DFT results

CuNiRuTa [Pmmm], scandium substitutional on tantalum, site fraction 1/8; HSE06 hybrid DFT; electronic density of states near the Fermi level (within about 0.4 eV) 0.214 states/eV per atom
AgFeO2 (silver iron oxide), thin film exposing the (001) face, ca. 10 Å thick, in the ordered crystal's own setting, outermost Ag sites occupied by Na; HSE06 hybrid DFT (remark: doubtful: the run may have ended in a false, metastable or unconverged electronic or spin state); ionization potential 4.48 eV
SrCaSSe [R3m], neutral Se vacancy, 28-atom cell, from the pure elements; HSE06 hybrid DFT; ΔEf 4.91 eV
NiFe3Mn [R3m]; MEAM (force field); frequency of the lowest Γ-point optical mode (negative values denote imaginary frequencies) 63.17 1/cm